## Al at the Σ9 symmetric tilt boundary with GB plane (114) and tilt axis [11̄0] in bcc W, one solute atom per 0.85 nm²
r²SCAN results
remark: not checked against measurements
free-surface segregation energy from a substitutional site in bulk W (negative if bound) (solute left where the cleavage finds it): -1.88 eV

## aluminum at the coincidence-lattice interface between the (001) faces of W and TiN, one solute atom per 0.80 nm², matched at 8:9 surface cells, rotated by 45°, TiN strained by -0.2% and -0.2%
r²SCAN results
remark: not checked against measurements; an idealized interface, with no sites tried inside the TiN
free-surface segregation energy from a substitutional site in bulk W (negative if bound) (solute on the TiN fracture surface): 1.12 eV